We ran r²SCAN+U shifted to the HSE06 gap on manganese tantalum molybdenum oxide (MnTaMoO6) (P42nm) and found that its zero-frequency electronic refractive index is 2.53, its high-frequency dielectric constant ε∞ is 6.42, its 589 nm refractive index is 3.25, its zero-frequency electronic birefringence Δn(0) is 0.200, its Δn at 589 nm is 1.007 and its direct absorption onset at α = 1 μm⁻¹ is 1.90 eV. We ran r²SCAN+rVV10 shifted to the HSE06 gap on yttrium indium tin chloride (YInSnCl6) (P312) and found that its zero-frequency electronic refractive index is 1.95, its high-frequency dielectric constant ε∞ is 3.78, its 589 nm refractive index is 2.02, its zero-frequency electronic birefringence Δn(0) is 0.052, its Δn at 589 nm is 0.057 and its Abbe number Vd is 17. We ran r²SCAN shifted to the HSE06 gap on rubidium copper oxide (Rb6Cu2O5) (Cm) and found that its zero-frequency electronic refractive index is 1.85, its high-frequency dielectric constant ε∞ is 3.41, its 589 nm refractive index is 2.01, its zero-frequency electronic birefringence Δn(0) is 0.380, its Δn at 589 nm is 0.676 and its direct absorption onset at α = 1 μm⁻¹ is 2.75 eV. We ran r²SCAN shifted to the HSE06 gap on NaNd3GeS7 (P63) and found that its zero-frequency electronic refractive index is 2.51, its high-frequency dielectric constant ε∞ is 6.28, its 589 nm refractive index is 2.65, its zero-frequency electronic birefringence Δn(0) is 0.015, its Δn at 589 nm is 0.015 and its Abbe number Vd is 14. We ran r²SCAN+rVV10 shifted to the HSE06 gap on C3H7N4Cl (C2/c) and found that its zero-frequency electronic refractive index is 1.71, its high-frequency dielectric constant ε∞ is 2.93, its 589 nm refractive index is 1.74, its zero-frequency electronic birefringence Δn(0) is 0.214, its Δn at 589 nm is 0.229 and its Abbe number Vd is 38. We ran r²SCAN+rVV10 shifted to the HSE06 gap on AgGaSnS4 (I-4) and found that its zero-frequency electronic refractive index is 2.45, its high-frequency dielectric constant ε∞ is 6.02, its 589 nm refractive index is 2.64, its zero-frequency electronic birefringence Δn(0) is 0.037, its Δn at 589 nm is 0.049 and its direct absorption onset at α = 1 μm⁻¹ is 2.62 eV. We ran r²SCAN+rVV10 shifted to the HSE06 gap on C11H10N4 (P-1) and found that its zero-frequency electronic refractive index is 1.85, its high-frequency dielectric constant ε∞ is 3.43, its 589 nm refractive index is 1.92, its zero-frequency electronic birefringence Δn(0) is 0.511, its Δn at 589 nm is 0.600 and its Abbe number Vd is 17. We ran r²SCAN+rVV10 shifted to the HSE06 gap on lanthanum palladium selenide (La5PdSe8) (I-4) and found that its zero-frequency electronic refractive index is 2.94, its high-frequency dielectric constant ε∞ is 8.64, its 589 nm refractive index is 3.04, its zero-frequency electronic birefringence Δn(0) is 0.213, its Δn at 589 nm is 0.143 and its direct absorption onset at α = 1 μm⁻¹ is 1.68 eV. When CsTl2PbBr5 (Immm) is calculated with r²SCAN+rVV10 shifted to the HSE06 gap, the zero-frequency electronic refractive index is 2.06, the high-frequency dielectric constant ε∞ is 4.25, the 589 nm refractive index is 2.19, the zero-frequency electronic birefringence Δn(0) is 0.100, the Δn at 589 nm is 0.117 and the Abbe number Vd is 11. When rubidium ytterbium vanadium oxide (Rb3YbV2O8) (P-3m1) is calculated with r²SCAN shifted to the HSE06 gap, the zero-frequency electronic refractive index is 1.72, the high-frequency dielectric constant ε∞ is 2.94, the 589 nm refractive index is 1.73, the zero-frequency electronic birefringence Δn(0) is 0.031, the Δn at 589 nm is 0.030 and the Abbe number Vd is 53. When rubidium silver tin chloride (Rb2Ag2SnCl6) (C2/m) is calculated with r²SCAN+rVV10 shifted to the HSE06 gap, the zero-frequency electronic refractive index is 1.89, the high-frequency dielectric constant ε∞ is 3.59, the 589 nm refractive index is 1.97, the zero-frequency electronic birefringence Δn(0) is 0.094, the Δn at 589 nm is 0.118 and the Abbe number Vd is 13. When sodium protactinium bromide (Na2PaBr6) (P-31c) is calculated with r²SCAN+rVV10 shifted to the HSE06 gap, the zero-frequency electronic refractive index is 1.74, the high-frequency dielectric constant ε∞ is 3.03, the 589 nm refractive index is 1.77, the zero-frequency electronic birefringence Δn(0) is 0.016, the Δn at 589 nm is 0.018 and the Abbe number Vd is 38. When Cs2NaYAt6 (Fm-3m) is calculated with r²SCAN+rVV10 shifted to the HSE06 gap, the zero-frequency electronic refractive index is 2.01, the high-frequency dielectric constant ε∞ is 4.05, the 589 nm refractive index is 2.11, the Abbe number Vd is 14, the direct absorption onset at α = 1 μm⁻¹ is 3.77 eV and the calculated E_onset − Eg is 0.15 eV. When strontium protactinium niobium oxide (SrPaNbO6) (P-31c) is calculated with r²SCAN shifted to the HSE06 gap, the zero-frequency electronic refractive index is 1.99, the high-frequency dielectric constant ε∞ is 3.95, the 589 nm refractive index is 2.03, the zero-frequency electronic birefringence Δn(0) is 0.191, the Δn at 589 nm is 0.211 and the Abbe number Vd is 30. When GdAlO3 (R-3c) is calculated with r²SCAN shifted to the HSE06 gap, the zero-frequency electronic refractive index is 1.94, the high-frequency dielectric constant ε∞ is 3.75, the 589 nm refractive index is 1.96, the zero-frequency electronic birefringence Δn(0) is 0.038, the Δn at 589 nm is 0.039 and the Abbe number Vd is 62. We ran r²SCAN+rVV10 shifted to the HSE06 gap on Tl3Er3ZrSe8 (R-3m) and found that its zero-frequency electronic refractive index is 2.74, its high-frequency dielectric constant ε∞ is 7.52, its 589 nm refractive index is 3.15, its zero-frequency electronic birefringence Δn(0) is 0.069, its Δn at 589 nm is 0.060 and its direct absorption onset at α = 1 μm⁻¹ is 2.18 eV. We ran r²SCAN+rVV10 shifted to the HSE06 gap on C3H6MnN4O4 (Pca21) and found that its zero-frequency electronic refractive index is 1.65, its high-frequency dielectric constant ε∞ is 2.71, its 589 nm refractive index is 1.66, its zero-frequency electronic birefringence Δn(0) is 0.151, its Δn at 589 nm is 0.160 and its Abbe number Vd is 54. When ZnTa2O6 (Pbcn) is calculated with r²SCAN shifted to the HSE06 gap, the zero-frequency electronic refractive index is 2.15, the high-frequency dielectric constant ε∞ is 4.63, the 589 nm refractive index is 2.20, the zero-frequency electronic birefringence Δn(0) is 0.062, the Δn at 589 nm is 0.071 and the Abbe number Vd is 31. When Hg(SeH)Br (Cm) is calculated with r²SCAN+rVV10 shifted to the HSE06 gap, the zero-frequency electronic refractive index is 2.32, the high-frequency dielectric constant ε∞ is 5.39, the 589 nm refractive index is 2.64, the zero-frequency electronic birefringence Δn(0) is 0.368, the Δn at 589 nm is 0.859 and the direct absorption onset at α = 1 μm⁻¹ is 2.17 eV. We ran r²SCAN shifted to the HSE06 gap on Cu2GeTeS2 (Imm2) and found that its zero-frequency electronic refractive index is 3.17, its high-frequency dielectric constant ε∞ is 10.0, its 589 nm refractive index is 3.89, its zero-frequency electronic birefringence Δn(0) is 0.089, its Δn at 589 nm is 0.733 and its direct absorption onset at α = 1 μm⁻¹ is 1.32 eV. We ran r²SCAN shifted to the HSE06 gap on sodium manganese hafnium sulfide (Na2MnHfS4) (P2/m) and found that its zero-frequency electronic refractive index is 2.42, its high-frequency dielectric constant ε∞ is 5.83, its 589 nm refractive index is 2.62, its zero-frequency electronic birefringence Δn(0) is 0.252, its Δn at 589 nm is 0.432 and its direct absorption onset at α = 1 μm⁻¹ is 2.42 eV. When SrLu2O4 (strontium lutetium oxide) (Cmcm) is calculated with r²SCAN shifted to the HSE06 gap, the zero-frequency electronic refractive index is 1.93, the high-frequency dielectric constant ε∞ is 3.73, the 589 nm refractive index is 1.96, the zero-frequency electronic birefringence Δn(0) is 0.054, the Δn at 589 nm is 0.060 and the Abbe number Vd is 46. We ran r²SCAN+rVV10 shifted to the HSE06 gap on cesium cerium scandium sulfide (Cs3Ce2ScS6) (C2/m) and found that its zero-frequency electronic refractive index is 2.05, its high-frequency dielectric constant ε∞ is 4.21, its 589 nm refractive index is 2.11, its zero-frequency electronic birefringence Δn(0) is 0.068, its Δn at 589 nm is 0.083 and its direct absorption onset at α = 1 μm⁻¹ is 2.76 eV. We ran r²SCAN+rVV10 shifted to the HSE06 gap on C12H5N5O2S6 (P-1) and found that its zero-frequency electronic refractive index is 2.41, its high-frequency dielectric constant ε∞ is 5.83, its 589 nm refractive index is 2.37, its zero-frequency electronic birefringence Δn(0) is 0.440, its Δn at 589 nm is 1.706 and its direct absorption onset at α = 1 μm⁻¹ is 0.87 eV. We ran r²SCAN shifted to the HSE06 gap on YCuOTe (P4/nmm) and found that its zero-frequency electronic refractive index is 2.80, its high-frequency dielectric constant ε∞ is 7.86, its 589 nm refractive index is 3.08, its zero-frequency electronic birefringence Δn(0) is 0.033, its Δn at 589 nm is 0.072 and its direct absorption onset at α = 1 μm⁻¹ is 2.77 eV. We ran r²SCAN+rVV10 shifted to the HSE06 gap on C2HCsN8 (Pc) and found that its zero-frequency electronic refractive index is 1.75, its high-frequency dielectric constant ε∞ is 3.07, its 589 nm refractive index is 1.79, its zero-frequency electronic birefringence Δn(0) is 0.200, its Δn at 589 nm is 0.218 and its Abbe number Vd is 33. When CsSr2PaS5 (Immm) is calculated with r²SCAN+rVV10 shifted to the HSE06 gap, the zero-frequency electronic refractive index is 2.21, the high-frequency dielectric constant ε∞ is 4.88, the 589 nm refractive index is 2.37, the zero-frequency electronic birefringence Δn(0) is 0.090, the Δn at 589 nm is 0.101 and the direct absorption onset at α = 1 μm⁻¹ is 2.67 eV. When CrBr3 (chromic bromide) (R-3) is calculated with r²SCAN+U+rVV10 shifted to the HSE06 gap, the zero-frequency electronic refractive index is 2.18, the high-frequency dielectric constant ε∞ is 4.76, the 589 nm refractive index is 2.32, the zero-frequency electronic birefringence Δn(0) is 0.088, the Δn at 589 nm is 0.115 and the Abbe number Vd is 9.6. When Li2HfTiPt2Ga2 (P-4m2) is calculated with r²SCAN shifted to the HSE06 gap, the zero-frequency electronic refractive index is 3.99, the high-frequency dielectric constant ε∞ is 15.9, the 589 nm refractive index is 5.50, the zero-frequency electronic birefringence Δn(0) is 0.014, the Δn at 589 nm is 0.242 and the direct absorption onset at α = 1 μm⁻¹ is 2.12 eV. We ran r²SCAN+rVV10 shifted to the HSE06 gap on CsCl-type strontium monotelluride (Pm-3m) and found that its zero-frequency electronic refractive index is 2.66, its high-frequency dielectric constant ε∞ is 7.06, its 589 nm refractive index is 3.09, its direct absorption onset at α = 1 μm⁻¹ is 2.19 eV, its calculated E_onset − Eg is 1.13 eV and its direct absorption onset at α = 10 μm⁻¹ is 2.43 eV. Measurements on SrTe (Fm-3m) find a refractive index of 2.408 (at 589 nm). We ran r²SCAN+rVV10 shifted to the HSE06 gap on cesium lithium indium bromide (CsLiInBr3) (P21/m) and found that its zero-frequency electronic refractive index is 1.81, its high-frequency dielectric constant ε∞ is 3.27, its 589 nm refractive index is 1.87, its zero-frequency electronic birefringence Δn(0) is 0.036, its Δn at 589 nm is 0.045 and its Abbe number Vd is 18. We ran r²SCAN shifted to the HSE06 gap on Mg5CdS6 (C2/m) and found that its zero-frequency electronic refractive index is 2.30, its high-frequency dielectric constant ε∞ is 5.28, its 589 nm refractive index is 2.38, its zero-frequency electronic birefringence Δn(0) is 0.003, its Δn at 589 nm is 0.004 and its Abbe number Vd is 22.